First-principles data

r2SCAN+rVV10 predicts that the ligand transfer F* + AlH(CH3)2 → H* + AlF(CH3)2, which hands H to a top Zr atom (originally bonded to 5 F and 3 O) on F-terminated m-ZrO₂(1̄11) (18.0 F nm⁻²) (1.33 nm² cell) (remark: not checked against measurements; the product has a lower form; the starting site has a lower form; the surface is metastable, as it has a lower form) has an energy change of reaction, separated reactants to products after desorption of 0.74 eV and a desorption energy of the product molecule of 1.92 eV.
ωB97M-V/SMD//B3LYP-D4 with no outer waters gives aqueous [In(C3H4N2)3(H2O)3]³⁺ (octahedral, singlet, ligand bound by 3 ring N, protonated at ring N ×3; ligand, in any protonation state: imidazole) an In partial atomic charge (IAO) of 1.55 e, a mean intrinsic atomic orbital charge per imidazole ligand of 0.31 e, an average IAO charge per water ligand of 0.18 e and a q_IAO(most positive H) of 0.441 e.
HSE06 on r2SCAN geometries predicts that a Zn atom (bonded to 4 O; 3.13 Å from the defect) at an O vacancy holding one H (charge +1; as H on metal; the missing O was bonded to 2 Ga and 2 Zn; nearest metals Ga at 1.8 Å, Ga at 1.9 Å, Zn at 2.5 Å, Zn at 2.7 Å and Zn at 3.3 Å) in amorphous multicomponent oxide with In, Ga and Zn cations in a mole ratio of 1:1:4 (remark: such values missed their lab check; a learned potential made the glass; includes a lasting rearrangement of the glass; the sign means little, as η is near 1) has a QCC C_Q for Zn-67 of 22.5 MHz.
RPBE//r2SCAN+rVV10 predicts that the reaction HBr(g) → HBr(surface, split or whole) on GeO₂(110) (rutile, initially clean) + 8.4 HBr(ads) per nm² (1.07 nm² cell) (remark: not checked against measurements; a rebuilt layer, which a real surface needn't reach; sensitive to the slab's thickness) has a mean energy change of the reaction on going from zero to this coverage of -0.45 eV and a mean reaction energy between 5.6 nm⁻² and this coverage of -0.82 eV.
r2SCAN gives an O atom (bonded to 3 In at 2.00 to 2.15 Å) in amorphous multicomponent oxide with In, Ga and Zn cations in a mole ratio of 4:1:1 (defect-free, quenched sample 7) (remark: such values missed their lab check; a learned potential made the glass) an electric quadrupole coupling constant C_Q of the O-17 nucleus of 3.91 MHz and a η (EFG) of 0.48.
detailed balance with unit sticking on rev-vdW-DF2 predicts that Ni(EtCp)2 adsorbed on Al-terminated Ni2Al3(10-11) (remark: this method missed its lab check on binding energies) has a base-10 logarithm of the desorption rate constant in s⁻¹ at 200 °C of -1.8, a base-10 logarithm of the desorption rate constant in s⁻¹ at 300 °C of 2.0 and a base-10 logarithm of the desorption rate constant in s⁻¹ at 400 °C of 4.7.
RPBE ΔSCF on r2SCAN+rVV10 geometries gives a surface Ir atom (bonded to O and 9 Ir, and to Ru of the adsorbate; 1.2 Å below the adsorbate-free surface's top heavy atom) beside the adsorbed product of the step Ru(EtCp)2 → Ru(EtCp)* + EtCp* on Ir(111), with a quarter layer of O in fcc hollows (2×2) (coverage 0.98 per nm²) (remark: its lab check passed, but had no case like this; the product may have lower forms) an Ir 4f7/2 core-level binding energy relative to EF (calibrated against one experimental peak) of 60.95 eV and an Ir 4f7/2 binding energy shift relative to the substrate peak of 0.14 eV.
HISS gives extra O atom at an interstitial site near the amorphous SiO₂/amorphous InGaZnO₄ interface (4.7 Å into the amorphous InGaZnO4 from interface 1, bonded to 1 Ga + 1 In + 1 O at charge +2, bonded to 2 Ga + 2 In at charge -2) (remark: one site in one model; the defect moves or rebonds away from this site; its depth differs with its charge; the same calculation in HSE06 missed its lab check) an effective correlation energy U_eff at charge state +1 of -0.34 eV.